Computed values

LaPdRhSbSn in P4/nmm by r2SCAN meta-GGA → shear modulus 38.5 GPa, Young's modulus 103 GPa, Poisson ratio 0.34, density 8.83 g/cm³, hydrostatic bulk modulus 108 GPa, universal anisotropy index 0.49
zirconium trisulfide in Cmcm by r²SCAN+rVV10 → electron mass (along c) 0.38 m_e, electron mass (along a) 1.2 m_e, electron mass (along b) 3.4 m_e
Au2Sc2Zr in P4/mbm by r2SCAN meta-GGA (remark: metallic, and in good metals electrons carry most of the heat) → bulk over shear modulus 3.18, longitudinal sound speed 4.13 km/s, transverse sound speed 1.94 km/s, mean sound speed 2.19 km/s, Debye temperature 237 K, minimum lattice thermal conductivity 0.59 W/(m K)
CoF4Sr in Ama2 by r²SCAN+U → Neel temperature 54 K, mean field temperature 136 K, Curie Weiss temperature -142 K, magnon bandwidth 23 meV, fastest magnon speed 9.6 km/s
K4Na2TeO6 in P21/c by r2SCAN meta-GGA → shear modulus 27.9 GPa, Young's modulus 71.6 GPa, Poisson ratio 0.28, density 3.54 g/cm³, hydrostatic bulk modulus 53.5 GPa, universal anisotropy index 0.50
Li3S4U in I4/mmm by r2SCAN meta-GGA → nearest neighbours (U–S) 2.50 Å, nearest neighbours (Li–S) 2.62 Å
AuCo2Hf in P4/mmm by r2SCAN meta-GGA → mean Bader charge (Hf) 1.67 e, mean Bader charge (Co) -0.26 e, mean Bader charge (Au) -1.14 e
CuGe4Ir3Y2 in P-4m2 by r2SCAN meta-GGA → calculated band gap with spin-orbit coupling 0.00 eV
Sc2Ni2BiSb in Pm by r2SCAN meta-GGA → nearest neighbours (Sc–Ni) 2.58 Å, nearest neighbours (Ni–Sb) 2.60 Å, nearest neighbours (Ni–Bi) 2.68 Å
Pd2Pt9Ru in P4/mmm by r2SCAN meta-GGA → sizes of spin moments (with spin-orbit coupling, Ru) 1.54 μB
C16H16Br2O4S2 in C2/c by r²SCAN+rVV10 → mean Bader basin volume (C) 8.9 Å³, mean Bader basin volume (H) 6.6 Å³, mean Bader basin volume (O) 13.5 Å³, mean Bader basin volume (S) 24.0 Å³, mean Bader basin volume (Br) 34.9 Å³
NpS5Tl5 in P-1 by HSE06 hybrid DFT → calculated least direct gap 1.44 eV
Br4LiNaSn in Imma by r²SCAN+rVV10 → distance to the next valence band 0.09 eV
NbS8Ti3 in R-3m by r²SCAN+rVV10 → bulk modulus 42 GPa
MnNi6Sn in P-6m2 by r2SCAN meta-GGA → mean Bader basin volume (Mn) 10.8 Å³, mean Bader basin volume (Ni) 11.8 Å³, mean Bader basin volume (Sn) 14.7 Å³
Lu7Pd2Te2 in Imm2 by r2SCAN meta-GGA → bulk modulus 70 GPa